Computed values

crystal & symmetry & case & theory & result \\
\hline
intermetallic Ta$_6$Mo & I4/mmm & Sn$_\text{Ta}$ (site 2 of 3), 1 in 30 & PET-MAD-S 1.6 (machine-learned potential) & substitution energy E$_{sub}$ -0.13 eV \\
barium palladium platinum sulfide (Ba$_2$PdPtS$_{12}$) & P-1 & - & DFT-HSE06 & V/N 30.1 Å^3/atom \\
intermetallic HfPd$_9$Sn$_2$ & P4/mmm & - & vdW-DF2 & mean density of states in a window of roughly ±0.4 eV centred on E$_F$ 0.235 states/eV per atom \\
intermetallic Ba$_2$Pt$_3$ & - & (110)-oriented slab, about 7 Å thick, with Pd for the outermost Pt & DFT-r2SCAN & mean density of states in a window of roughly ±0.2 eV centred on E$_F$ 0.439 states/eV per atom \\